Computed values

Ga substituting for Si at the CoSi$_2$(110)/Si(110) interface, impurity sheet density 1.59×10¹⁴ cm⁻² by DFT-r2SCAN (remark: the contact is strongly strained; the reference site may not be converged; an idealized interface; this method failed its lab check) -> segregation energy (from the interior of Si) -0.68 eV, segregation energy (from the interior of CoSi2) -0.61 eV, partition energy (inside CoSi2 less inside Si) -0.07 eV
Rh(111) on a rock salt-structured KCl(001) substrate by r²SCAN+rVV10 -> spacing 2.65 Å
B_Si at the 7-fold CoSi$_2$/Si(001) interface, impurity sheet density 1.69×10¹⁴ cm⁻² by DFT-r2SCAN (remark: another sort of site lies lower; the contact is strongly strained; an idealized interface; this method failed its lab check) -> energy relative to the main interface site (in place of Si, in the interior of Si) 0.32 eV, energy relative to the main interface site (in place of Si, in the seventh atomic layer of Si) 0.21 eV, energy relative to the main interface site (in place of Si, in the third atomic layer of Si) 0.01 eV, energy relative to the main interface site (in place of Si, in the second atomic layer of Si) 0.00 eV, energy relative to the main interface site (in place of Si, in the first atomic layer of Si) 0.12 eV, energy relative to the main interface site (in place of Co, in the third atomic layer of CoSi2) -0.47 eV
NiSb on BeTe(110) by r²SCAN with HSE06 band edges (remark: this method failed a lab check: a barrier's change between two contacts on one III–V crystal; this method failed a lab check: a barrier's change between two nitrides or other such compounds on Si or Ge) -> electron barrier 1.76 eV, hole barrier 0.65 eV